Calculated properties

Within HSE06 on r2SCAN geometries, an O atom (bonded to 3 In and 1 Zn; 2.75 Å from the defect) at an O vacancy holding two H (charge +2; as one H on metal and a hydroxyl; the missing O was bonded to 3 In and 1 Zn; nearest metals In at 1.9 Å, In at 2.3 Å, Zn at 2.6 Å, In at 2.8 Å and In at 3.4 Å) in amorphous InGaZnO_x (In/Ga/Zn molar ratio 10/1/1) (remark: such values missed their lab check; a learned potential made the glass) is found to have a ¹⁷O C_Q of 2.63 MHz.

Within ωB97M-V/C-PCM//B3LYP-D4, Si-N bond scission by aqueous H3PO4 in Si(NH2)2F-NHSiH3 (a model cluster for Si3N4) (no further explicit waters, etchant at 1 mol/L, associative path) (remark: this method missed its lab check) is found to have a G(reactant complex) − G(separated reactants) at 25 °C of 7.4 kJ/mol, a G(TS1) − G(separated reactants) for Si–O formation at 25 °C of 6.5 kJ/mol, a ΔG of the first intermediate (adduct) vs. separated reactants at 25 °C of -42.9 kJ/mol, a G(TS2) − G(separated reactants) for H transfer at 25 °C of -21.8 kJ/mol, a second-intermediate free energy referenced to the free reactants (adduct, 25 °C) of -37.4 kJ/mol and a relative Gibbs energy of TS3 (Si-N scission, 25 °C, separated reactants = 0) of -8.1 kJ/mol.

Within DD-PBE0 on HSE06 geometries, Al on Zn's site next to a vacancy of Zn in InGaZnO4 (P2/m) (Ga and Zn ordered in rows, charge 0, spin 1/2, about C1 symmetry, nucleus: Al with 5 O at 1.81 to 1.98 Å, part of the defect, 4.08 Å from the atom with the most spin) (remark: this charge is never the stable one) is found to have an aluminum-27 nuclear quadrupole coupling eQV_zz/h of 3.50 MHz and a net spin within the atom's Voronoi cell of 0.000 electrons.

substitutional N on the O site in amorphous Ga-Zn-O (Ga:Zn = 5:1) (at an O position whose bonds measured 1.84 and 1.86 Å to Ga and 2.03 Å to Zn before the defect was introduced) was studied in HSE06 (remark: a learned potential made the glass; not checked against measurements, and a related check on crystals missed; one site in one model), where its ε(-1/+1) − Ev equals 1.91 eV.

Within r2SCAN-D4//ωB97X-D3(BJ), the gas-phase dissociative ionization e⁻ + GaMeF2 → GaMeF⁺ + F + 2 e⁻ (remark: not checked against measurements) is found to have a thermodynamic energy threshold E_thr at 0 K of 12.81 eV.

Al-doped polar orthorhombic HfO2 (Pca2₁) with Al on 12.5% of cation sites, compensating vacancies on 3.12% of O sites, and the dopants filling adjacent cation planes normal to b in turn (stress: 0, cell: Hf28Al4O62, polarization reversal path: lowest found without constraints, formula units switched: 32) was studied in r2SCAN (remark: not checked against measurements), where its polarization switching barrier equals 20.8 meV per formula unit.

Within RPBE ΔSCF on r2SCAN+rVV10 geometries, a Si atom (bonded to O and 3 C) of intact adsorbed SiMe3(OMe) on Ir(111), with a quarter layer of O in fcc hollows (2×2) (coverage 0.98 per nm²) (remark: not checked against measurements; a bond of the surface opens) is found to have a core-level Si 2p3/2 binding-energy shift (relative to Si bonded to O and 3 C in gaseous SiMe3(OMe), after adding the adsorbate-free surface's work function) of -0.14 eV.

Si2H6(ads) → 2 SiH3(ads) on NbSi2(10-12) with Si termination was studied in harmonic transition-state theory on RPBE//rev-vdW-DF2 (remark: it probably has a faster way to split; the saddle is mainly another motion than the bond's breaking), where its base-10 logarithm of the forward reaction rate constant in s⁻¹ at 200 °C equals 9.0, its base-10 logarithm of the forward reaction rate constant in s⁻¹ at 300 °C equals 9.6, its base-10 logarithm of the forward reaction rate constant in s⁻¹ at 400 °C equals 10.0, its log10 of the site-normalized backward rate constant in s⁻¹ at unit coverages, 300 °C equals 3.8 and its log10 of the reaction probability per incident gas molecule at 300 °C equals -5.9.